DFT results

r2SCAN predicts that a Ga atom (bonded to 4 O at 1.81 to 1.88 Å) in a-GaZnO (Ga:Zn = 2:1) (no defects, quench #7) (remark: such values missed their lab check; a learned potential made the glass) has a C_Q(⁷¹Ga) of 8.0 MHz and an electric field gradient asymmetry parameter of 0.88.